Calculations on the (101) surface of delta′-Ti2N (I41/amd) with r2SCAN yield a work function of 2.85 eV.
Calculations on the (0001) surface plane of hcp zinc metal (P63/mmc) with r2SCAN yield a work function of 4.10 eV. In experiments on it, the work function is 4.26 eV ((0001) face, photoelectric).
With r2SCAN, we obtain for the (10-10) surface plane of Ti4GeN3 (P63/mmc) a work function of 3.12 eV.
Calculations on the (010) surface plane of Sc3Ga4 (Immm) with r2SCAN yield a work function of 4.09 eV.
Calculations on the (10-14) surface plane of CrTiN2 (R-3m) with r2SCAN yield a work function of 3.22 eV.
With r2SCAN, we obtain for the (311) surface plane of Y5ZrN6 (C2/m) a work function of 1.94 eV.
Calculations on the (10-10) surface plane of Hf2ZnN (P63/mmc) with PBEsol yield a work function of 3.56 eV.
With r2SCAN, we obtain for the (100) surface plane of D03 Fe3Ga (Fm-3m) a work function of 4.19 eV.
Calculations on the (331) surface plane of ScCu2Al (Fm-3m) with r2SCAN yield a work function of 3.61 eV.
Calculations on the (010) surface plane of MnNi2 (Immm) with r2SCAN yield a work function of 3.76 eV.
With r2SCAN, we obtain for the (312) surface plane of TiMo7 (P4/mmm) a work function of 3.96 eV.
With r2SCAN, we obtain for the (101) surface plane of theta-copper dialuminide a work function of 4.62 eV.
Calculations on the (112) surface plane of Co6GaGe (P4/mmm) with r2SCAN yield a work function of 4.89 eV.
With r2SCAN, we obtain for the (011) surface plane of Hf2TiN2 (Immm) a work function of 3.41 eV.
Calculations on the (111) surface plane of Mn3FeCo4 (P4/mmm) with r2SCAN yield a work function of 4.36 eV.
Calculations on the (11-20) surface plane of Zr5CuBi3 (P63/mcm) with r2SCAN+rVV10 yield a work function of 4.01 eV.
With r2SCAN, we obtain for the (11-22) surface plane of CaAgTl (P-6m2) a work function of 3.26 eV.
Calculations on the (10-14) surface of Y2N (R-3m) with r2SCAN yield a work function of 2.75 eV.
Calculations on the (110) surface plane of MnCo2Ga8 (Cmmm) with r2SCAN yield a work function of 4.44 eV.
Calculations on the (111) surface plane of Co6GaSn (P4/mmm) with r2SCAN yield a work function of 4.40 eV.
With r2SCAN, we obtain for the (110) surface plane of Heusler Co2FeSi a work function of 4.87 eV.
With r2SCAN, we obtain for the (01-13) surface of Hf3Rh2C2 (P-3m1) a work function of 3.91 eV.
With r2SCAN, we obtain for the (10-2) surface plane of FeCo6Ga3 (P21/m) a work function of 4.75 eV.
With r2SCAN, we obtain for the (110) surface of MoPt2-type VPt2 (Immm) a work function of 5.01 eV.